First-principles data

Crystal; Space group; Functional; Result
hexagonal CoFeSc2GaO7; No. 186; r2SCAN+U; "noncollinear stabilization energy relative to the most stable collinear configuration 5.7 meV per magnetic atom; energy lowering due to spin noncollinearity with the structure frozen 11.7 meV per magnetic atom; stabilisation energy of non-coplanar magnetic order with respect to the lowest-energy planar or collinear order 0.0 meV per magnetic atom; stabilisation energy of the lowest-energy order found (collinear or non-collinear) with respect to the candidate's own magnetic order 10.5 meV per magnetic atom; angle between the closest noncollinear magnetic moments 120 deg; resultant moment per magnetic site with spin orientations relaxed 0.00 μB"
monoclinic MnFe6Sc4GaO18; No. 14; r2SCAN+U+rVV10; "noncollinear stabilization energy relative to the most stable collinear configuration 11.3 meV per magnetic atom; energy lowering due to spin noncollinearity with the structure frozen 9.0 meV per magnetic atom; stabilisation energy of non-coplanar magnetic order with respect to the lowest-energy planar or collinear order 0.0 meV per magnetic atom; stabilisation energy of the lowest-energy order found (collinear or non-collinear) with respect to the candidate's own magnetic order 11.3 meV per magnetic atom; angle between the closest noncollinear magnetic moments 126 deg; resultant moment per magnetic site with spin orientations relaxed 0.42 μB"
trigonal NaFeCuAsTe; No. 156; r²SCAN; "noncollinear stabilization energy relative to the most stable collinear configuration 23.9 meV per magnetic atom; energy lowering due to spin noncollinearity with the structure frozen 33.2 meV per magnetic atom; stabilisation energy of non-coplanar magnetic order with respect to the lowest-energy planar or collinear order 0.0 meV per magnetic atom; stabilisation energy of the lowest-energy order found (collinear or non-collinear) with respect to the candidate's own magnetic order 23.9 meV per magnetic atom; angle between the closest noncollinear magnetic moments 120 deg; resultant moment per magnetic site with spin orientations relaxed 0.00 μB"
monoclinic molybdenum pentoxide; No. 15; r2SCAN+U; "noncollinear stabilization energy relative to the most stable collinear configuration 0.0 meV per magnetic atom; energy lowering due to spin noncollinearity with the structure frozen 0.0 meV per magnetic atom; stabilisation energy of non-coplanar magnetic order with respect to the lowest-energy planar or collinear order 0.0 meV per magnetic atom; stabilisation energy of the lowest-energy order found (collinear or non-collinear) with respect to the candidate's own magnetic order 1.1 meV per magnetic atom; resultant moment per magnetic site with spin orientations relaxed 1.00 μB; magnetisation μ₀M with spins free to rotate 0.11 T"
trigonal TiV2O4; No. 164; r²SCAN; "noncollinear stabilization energy relative to the most stable collinear configuration 0.0 meV per magnetic atom; energy lowering due to spin noncollinearity with the structure frozen 21.9 meV per magnetic atom; stabilisation energy of non-coplanar magnetic order with respect to the lowest-energy planar or collinear order 0.0 meV per magnetic atom; stabilisation energy of the lowest-energy order found (collinear or non-collinear) with respect to the candidate's own magnetic order 0.0 meV per magnetic atom; resultant moment per magnetic site with spin orientations relaxed 0.00 μB; magnetisation μ₀M with spins free to rotate 0.00 T"
tetragonal MgMn2GaGe2; No. 99; r²SCAN; "noncollinear stabilization energy relative to the most stable collinear configuration 35.0 meV per magnetic atom; energy lowering due to spin noncollinearity with the structure frozen 25.8 meV per magnetic atom; stabilisation energy of non-coplanar magnetic order with respect to the lowest-energy planar or collinear order 0.0 meV per magnetic atom; stabilisation energy of the lowest-energy order found (collinear or non-collinear) with respect to the candidate's own magnetic order 35.0 meV per magnetic atom; stabilization energy of the lowest collinear or noncollinear state relative to the ferromagnet 72 meV per magnetic atom"
trigonal Ca4Y2Mn3Al9; No. 164; r²SCAN; "noncollinear stabilization energy relative to the most stable collinear configuration 0.0 meV per magnetic atom; energy lowering due to spin noncollinearity with the structure frozen 0.0 meV per magnetic atom; stabilisation energy of non-coplanar magnetic order with respect to the lowest-energy planar or collinear order 0.0 meV per magnetic atom; stabilisation energy of the lowest-energy order found (collinear or non-collinear) with respect to the candidate's own magnetic order 0.0 meV per magnetic atom; resultant moment per magnetic site with spin orientations relaxed 0.00 μB; magnetisation μ₀M with spins free to rotate 0.00 T"
Cr3SiTe3; R-3m; r²SCAN; "noncollinear stabilization energy relative to the most stable collinear configuration 17.3 meV per magnetic atom; energy lowering due to spin noncollinearity with the structure frozen 20.5 meV per magnetic atom; stabilisation energy of non-coplanar magnetic order with respect to the lowest-energy planar or collinear order 0.0 meV per magnetic atom; stabilisation energy of the lowest-energy order found (collinear or non-collinear) with respect to the candidate's own magnetic order 17.3 meV per magnetic atom; angle between the closest noncollinear magnetic moments 120 deg; resultant moment per magnetic site with spin orientations relaxed 0.00 μB"